First-principles data

crystal & case & theory & remark & binding energy E$_b$ of the hafnium 4f7/2 level with respect to the vacuum level of the surface without adsorbates (calibrated to one measured line) [eV] \\
\hline
aminated monoclinic HfO2(001), with 3.8 bridging NH2 and 3.8 bridging OH per nm² & surface Hf atom (bonded to 6 O; 1.7 Å below the adsorbate-free surface's top heavy atom) beside adsorbed atomic O, coverage 0.95 per nm² & r2SCAN ΔSCF on r2SCAN+rVV10 geometries & its lab check passed, but had no case like this; the surface is metastable, as it has a lower form; its calibration, in a metal, may not carry over; at best metastable, as a reacted form is lower; a bond of the surface opens; less sure for a transition metal in a compound & 20.89 \\